compound, space group, system, method, remark, result
Al₂InO₆Sc, #146, -, MACE-MPA-0+D3(BJ) (machine-learned potential), -, lowest optical phonon frequency at Γ (imaginary shown as negative) 167.5 cm^-1
O₈TiV₃, #47, -, PBE, -, volume 10.1 A^3/atom
rutile-type O₂Si, -, "+2.4% uniaxial strain along [110], other dimensions held", LDA, -, energy difference ΔE with respect to the unstrained lattice 8.446 meV atom⁻¹; tension-positive uniaxial stress 14.14 GPa
Mo3TaS8, P-6m2, -, PBE+D3(BJ), -, volume 17.6 A^3/atom
S₃SeSn₂, #8, P3m1 order, PBE+D3(BJ), -, volume 23.2 A^3/atom
PbZnS2, R-3m, at 2 GPa, PBEsol, -, volume 20.3 A^3/atom
HgTe₂Zn, #156, -, Stillinger-Weber (force field), -, Hill shear modulus 17.11 GPa; E_Hill 45.87 GPa; elastic stiffness coefficient c11 77.74 GPa; elastic stiffness coefficient c12 38.60 GPa; elastic stiffness coefficient c13 32.91 GPa; elastic stiffness coefficient c33 69.36 GPa
GeTe, #194, -, optB88-vdW, doubtful, average DOS within approximately ±0.2 eV of the Fermi level 0.100 states/eV per atom
Ga2Al2PSb3, R3m, -, PBEsol, -, unit-cell edge length a 4.232 Å; cell length c 41.48 Å; density 4.567 g/cm^3; average nearest-neighbor distance 2.546 Å
NbP₂Ta, #25, -, r2SCAN, -, unit-cell edge length a 3.330 Å; b-axis lattice constant 3.330 Å; cell length c 11.43 Å; density 8.802 g/cm^3; average nearest-neighbor distance 2.531 Å; smallest first-neighbour distance of niobium 2.535 Å
B₁₂Th, #225, -, SevenNet-l3i5 (machine-learned potential), -, volume 8.4 A^3/atom
GeO₄Si, #14, +0.75% biaxial strain in the (001) plane, mBJ, -, direction-averaged hole mass mh (harmonic mean) 1.536 m₀